Computed values

| crystal | symmetry | system | theory | result |
|---|---|---|---|---|
| La₆Cu₃Ni | Amm2 | - | PBEsol | softest optical mode frequency at q = 0 (negative if unstable) -33.25 cm⁻¹ |
| A15 V₃Ge | Pm3̄n | shear strain of +3.6% between the [001] and [110] directions | PBEsol | softest optical mode frequency at q = 0 (negative if unstable) 136.9 cm⁻¹ |
| Na₂MgCdAs₂ | P4̄m2 | - | PET-OMAD-S (machine-learned potential) | softest optical mode frequency at q = 0 (negative if unstable) 82.52 cm⁻¹ |
| Au₃ZnAl₂ | P4/mmm | - | HISS | softest optical mode frequency at q = 0 (negative if unstable) 33.03 cm⁻¹ |
| NbPtSi₂ | P4/nmm | - | r2SCAN | softest optical mode frequency at q = 0 (negative if unstable) 68.66 cm⁻¹ |
| rock salt NaBr | Fm3̄m | shear strain of +3.38% between the [110] and [001] directions | PBEsol | softest optical mode frequency at q = 0 (negative if unstable) 136.9 cm⁻¹ |
| 1T-SnSe₂ | P3̄m1 | shear strain of +3% between the [112̄0] and [11̄00] directions | r2SCAN+D3(BJ) | softest optical mode frequency at q = 0 (negative if unstable) 121.2 cm⁻¹ |
| Rb₂Cu₂HfS₄ | C222 | -1.5% uniaxial strain parallel to [001] | PET-MAD-S 1.6 (machine-learned potential) | softest optical mode frequency at q = 0 (negative if unstable) 49.98 cm⁻¹ |
| CdBi₃N | Pm3̄m | - | MACE-MPA-0 (machine-learned potential) | softest optical mode frequency at q = 0 (negative if unstable) -275.1 cm⁻¹ |
| Cd₄SnSSe₄ | R3m | - | r2SCAN | softest optical mode frequency at q = 0 (negative if unstable) 40.16 cm⁻¹ |
| RbNaTe | P4/nmm | - | PET-OMat-S (machine-learned potential) | softest optical mode frequency at q = 0 (negative if unstable) 50.95 cm⁻¹; isotropic average of the lattice thermal conductivity tensor at 300 K 1.065 W/m-K; κ_ph(300 K) perpendicular to the c axis 1.209 W/m-K; lattice thermal conductivity parallel to c (300 K) 0.777 W/m-K; direction-averaged lattice contribution to the thermal conductivity at 300 K with every element isotopically pure 1.072 W/m-K |
| Sn₄SiGe₃ | Pmm2 | shear strain of +2.25% between the [001] and [100] directions | PET-MAD-S 1.6 (machine-learned potential) | softest optical mode frequency at q = 0 (negative if unstable) 38.77 cm⁻¹ |
| ZrSnPtS6 | Cm | on the lattice of ZrSnPtSe6 | rVV10 | softest optical mode frequency at q = 0 (negative if unstable) -34.42 cm⁻¹ |
| MgCuZn | Pm | - | PBEsol | softest optical mode frequency at q = 0 (negative if unstable) 37.33 cm⁻¹ |
| CdLa2VO6 | R-3 | on the lattice of MgLa2VO6 | PET-OMat-S (machine-learned potential) | softest optical mode frequency at q = 0 (negative if unstable) -63.21 cm⁻¹ |
| CdGeTeO₆ | P312 | - | r2SCAN | softest optical mode frequency at q = 0 (negative if unstable) 130.2 cm⁻¹; mean clamped-ion dielectric constant 3.766; directionally averaged long-wavelength refractive index 1.941; birefringence (n_e − n_o) -0.141 |
| Al₆P₅As | C222 | +1.6% uniaxial strain parallel to [010] | PBEsol | softest optical mode frequency at q = 0 (negative if unstable) 107.5 cm⁻¹; isotropic average of the lattice thermal conductivity tensor at 300 K 39.09 W/m-K; direction-averaged lattice contribution to the thermal conductivity at 300 K with every element isotopically pure 39.09 W/m-K |
| InBi | P4/nmm | +0.8% isotropic strain within the (001) plane | HSE06 | softest optical mode frequency at q = 0 (negative if unstable) 41.20 cm⁻¹ |
| SbS₂ | C2/m | - | HSE06+D3(BJ) | softest optical mode frequency at q = 0 (negative if unstable) 45.70 cm⁻¹ |
| Fe6InSi | P4/mmm | - | PET-OMat-S (machine-learned potential) | softest optical mode frequency at q = 0 (negative if unstable) 83.82 cm⁻¹ |
| HfSnS₂Te₂ | P3m1 | - | rVV10 | softest optical mode frequency at q = 0 (negative if unstable) 16.02 cm⁻¹ |
| Zr₃SeS | Cmcm | - | r2SCAN | softest optical mode frequency at q = 0 (negative if unstable) 86.86 cm⁻¹ |
| Li₂TiN₂ | P3̄m1 | -1.2% uniaxial strain parallel to [11̄00] | r2SCAN | softest optical mode frequency at q = 0 (negative if unstable) 107.8 cm⁻¹; mean clamped-ion dielectric constant 8.830; directionally averaged long-wavelength refractive index 2.972 |
| Zn2SbTe | Amm2 | - | PBEsol | softest optical mode frequency at q = 0 (negative if unstable) 63.91 cm⁻¹; electron-phonon coupling constant λ 0.672; electron mean free path λ (300 K) 5.471 nm |
| Au4Ni3 | I4/mmm | - | r2SCAN | softest optical mode frequency at q = 0 (negative if unstable) 41.21 cm⁻¹ |
| Zr2NiSb | Amm2 | - | r2SCAN | softest optical mode frequency at q = 0 (negative if unstable) 75.81 cm⁻¹ |
| Mg₂Y₆Ga₃Si | I4mm | -2.4% isotropic strain within the (001) plane | MACE-MPA-0 (machine-learned potential) | softest optical mode frequency at q = 0 (negative if unstable) 59.65 cm⁻¹ |
| Nb₇Mo | I4/mmm | - | PBEsol | softest optical mode frequency at q = 0 (negative if unstable) 112.0 cm⁻¹ |
| HfTi4Mn | C2/m | -3.6% biaxial strain in the (001) plane | PBEsol | softest optical mode frequency at q = 0 (negative if unstable) 103.4 cm⁻¹ |
| LaSi2Al2 | I4/mmm | - | PET-MAD-S 1.6 (machine-learned potential) | softest optical mode frequency at q = 0 (negative if unstable) 115.9 cm⁻¹ |
| Pt₂AuAl | P4/mmm | - | PBEsol | softest optical mode frequency at q = 0 (negative if unstable) 96.98 cm⁻¹ |
| LuScGe2O7 | C2 | on the lattice of LaScGe2O7 | PBEsol | softest optical mode frequency at q = 0 (negative if unstable) 73.67 cm⁻¹ |